hybrid DFT (HSE06) run on MgHg2Zn3Te6 (P3m1), neutral Te vacancy (V(Te)) (site 5 of 6), simulation box of 48 atoms finished: calculated largest E_g near the Fermi energy = 0.464 eV, calculated HOMO-LUMO gap = 0.464 eV
DFT (r2SCAN) run on AlGa3Si2O10 (Cm) finished: low-frequency dielectric constant = 22.5
r2SCAN-L run on Y2PTe (R-3m) (remark: doubtful: it includes the strain energy of another functional's geometry) finished: ΔH_f = -1.72 eV per atom
PET-MAD-S 1.6 (machine-learned potential) run on SnSi3C (Imm2) finished: ΔH_f = 0.36 eV per atom
DFT (LDA) run on Ti2Sn (P63/mmc) finished: N(E) within ~0.4 eV of E_F = 0.958 states/eV per atom
SevenNet-0 (machine-learned potential) run on Ti2TaSn (P4/mmm), neutral Ti vacancy (V(Ti)), vs. pure elements, 32 atoms/cell finished: formation energy = 1.56 eV
DFT (r2SCAN) run on Ru2Cu3Pt5Al4 (Amm2) finished: mean bond length at the Pt site for 12-fold coordination = 2.697 angstrom
r2SCAN+rVV10 run on Ti2Ni (I4/mcm), neutral Ni vacancy (V(Ni)), simulation box of 24 atoms finished: N(E) within ~0.4 eV of E_F = 1.408 states/eV per atom
DFT (r2SCAN) run on Co3N (P6322) finished: N(E) within ~0.4 eV of E_F = 0.999 states/eV per atom, spin polarization near the Fermi level = -66.66 %, largest local magnetic moment (spin contribution) = 1.313 Bohr magnetons
DFT (r2SCAN) run on Mg2Zn3Al2, film, in (010) orientation,, thickness t ≈ 10 Å (ordered-cell indices), Cd substitution at the outermost Mg sites finished: N(E) within ~0.2 eV of E_F = 0.418 states/eV per atom
GW (G0W0@PBEsol) run on Ba3HfSn2O9 (P-3m1) finished: calculated largest E_g near the Fermi energy = 4.168 eV, calculated HOMO-LUMO gap = 4.168 eV
DFT (r2SCAN) run on Ti2InS (R-3m), Zr-on-Ti substitution (Zr(Ti)), 1/14 substitution finished: N(E) within ~0.4 eV of E_F = 0.787 states/eV per atom